Task: estimate the r2SCAN+rVV10 result for one Zn adatom at the A step of Re(0001), the step with a square microfacet.
Answer: nearest-neighbour distance to Re at the foot of the step 2.62 Å, net Bader charge at the bottom of the step 0.10 e and magnitude of the Hirshfeld spin moment at the step's foot 0.00 Bohr magnetons